Q: What does r2SCAN molecular dynamics give for the recoil ejection of MoF from the surface of initially bare Mo(100), then modified (added F: 1.3 per nm²) (kick along the outward normal to the group MoF as a whole with ligands that it shared with its neighbours, which has 9 Mo-Mo and 1 F-Mo bonds to the surface and whose Mo lies 1.69 Å below the highest atom, 0.79 nm² cell at 0 K, one trajectory after a recoil of 7.926 eV)?
A: The MoF height at 15.34 fs relative to its initial position is 0.54 Å, the MoF height at 31.83 fs relative to its initial position is 1.05 Å, the MoF height at 50.34 fs relative to its initial position is 1.54 Å, the MoF height at 73.02 fs relative to its initial position is 2.06 Å, the MoF height at 99.17 fs relative to its initial position is 2.56 Å and the MoF height at 127.81 fs relative to its initial position is 3.01 Å.